Ag₂H₆As₂IBr in Pm, #6
functional: r²SCAN+D4
remark: without LO-TO splitting
top optical phonon: 2259 cm-1

Mg₂CdZnO₄ in P4̄m2, #115
functional: DFT (PBEsol)
mean electron mass: 0.24 m_e

Ag₂YBiTe₄ in P2/m, #10
functional: DFT (PBEsol)
energy of formation: -0.47 eV/atom

TaW₄Ru in Cmm2, #35
functional: hybrid DFT (HSE06)
remark: doubtful: it includes the strain energy of another functional's geometry
energy of formation: 0.02 eV/atom

ordered AlP₀.₆Sb₀.₄ in R3m, #160
functional: r²SCAN50
calculated smallest direct gap: 3.478 eV

ordered ZnS₀.₅Te₀.₅ in R3m, #160, (101̄0) in-plane biaxial strain of +1%
functional: DFT (r2SCAN)
energy relative to the unstrained cell: 1.621 meV/atom
mean in-plane stress, positive in tension: 1.152 GPa

Ba₂LuPO₆ in Fm3̄m, #225
functional: DFT (r2SCAN)
remark: doubtful: two programs disagree under PBEsol
density: 7.579 g/cm³

AgMgAsS₄ in I4̄, #82
functional: revPBE0
calculated band gap: 3.50 eV

MgCu₃In₂ in P3̄m1, #164
functional: MACE-MPA-0 (machine-learned potential)
elastic constant C44: 13.11 GPa
Poisson's ratio (Hill average): 0.419
longitudinal speed of sound in a polycrystal: 3.532 km/s
transverse speed of sound in a polycrystal: 1.320 km/s
elastic Debye temperature: 174.7 K

CsMgBeBr₅ in P1, #1, cell parameters taken from CsMgBeCl₅
functional: PET-MAD-S 1.6 (machine-learned potential)
remark: without LO-TO splitting
top optical phonon: 564 cm-1

Y₂B₃C in Imm2, #44
functional: MACE-MPA-0 (machine-learned potential)
elastic Debye temperature: 726.5 K

ordered Ba₀.₇₅Ca₀.₂₅Si₂ in R32, #155
functional: DFT (PBEsol)
volume: 23.7 Å³/atom

cubic scandium nitride, +3% uniaxial deformation along [111]
functional: PET-MAD-S 1.6 (machine-learned potential)
lowest optical phonon at the zone centre (negative if imaginary): 341.2 cm⁻¹

BaTa₂S₆ in P3̄1m, #162
functional: DFT (PBEsol)
remark: doubtful
hole mass (harmonic mean over directions): 0.599 m_e

ordered Mg₀.₂₅Cd₀.₇₅Te in Amm2, #38
functional: DFT (PBEsol)
remark: without LO-TO splitting
top optical phonon: 250 cm-1

Cu₃AsS₄ in I4̄2m, #121, +1% uniaxial deformation along [100]
functional: MACE-MPA-0 (machine-learned potential)
energy relative to the unstrained cell: 0.233 meV/atom
uniaxial stress, positive in tension: 0.409 GPa